Computed values

Within DFT-PBEsol, tetragonal BaZn2SiSn in I4mm (in the BaZn2AlSn lattice) is found to have a calculated electronic band gap of 0.00 eV. tetragonal MgB2GeN4 in I-42m (under 4 GPa pressure) was studied in M06-2X, where its calculated electronic band gap equals 7.34 eV. trigonal Fr6Te2SeS in P3 was studied in DSH, where its calculated electronic band gap equals 3.27 eV. orthorhombic HfTi3C4 in Cmmm was studied in HISS, where its calculated electronic band gap equals 0.00 eV. Within vdW-DF-cx, trigonal HfTiS2Se2 in P-3m1 is found to have a calculated electronic band gap of 0.00 eV. tetragonal Hf2GeN4 in I-42d (ε_[001] = +2.4%, uniaxial) was studied in DFT-PBEsol, where its calculated electronic band gap equals 1.60 eV. Y2Co3Al in R-3m was studied in TPSS, where its calculated electronic band gap equals 0.00 eV. Within DFT (LDA), tetragonal Y2CoPtC in P4/mmm is found to have a calculated electronic band gap of 0.00 eV. tetragonal BaCaPt2N2 in P-4m2 was studied in DFT-PBEsol, where its calculated electronic band gap equals 0.00 eV. Within DFT-PBEsol, tetragonal YZrIr2Al in I-4m2 (ε_[001] = +1.2%, uniaxial) is found to have a calculated electronic band gap of 0.00 eV. In experiments on unstrained WSe2 (2H, P63/mmc), the band gap is 1.2 eV (bulk, indirect). Within DD-r2SCANH, 2H-tungsten diselenide in P63/mmc (+1.5% shear deformation between [11-20] and [0001]) is found to have a calculated electronic band gap of 1.52 eV. monoclinic CsLiSnS2 in C2/m was studied in hybrid DFT (HSE06), where its calculated electronic band gap equals 2.07 eV.